First-principles data

According to r²SCAN+rVV10, the reaction Hf-O + CH3OH → Hf-OCH3 + H-O of one molecule with one Hf-O bond in HfSiO4 (amorphous) (at a 2.19 Å Hf–O bond taken as representative, attacked Hf coordinated to 7 O, leaving O to 1 Si and 2 Hf at angles of 87° and 136° to the bond, FS) (remark: a learned potential made the glass; other bonds change too; the attacked bond doesn't fully break) has a leaving-group distance d(Hf–O_lg) at the attacked Hf of 2.67 Å, a Hf–O_mol distance at the attacked Hf of 2.08 Å, a distance between the O of the molecule and the transferred H of 2.97 Å and a separation between the departing oxygen and the hydrogen being transferred of 1.01 Å.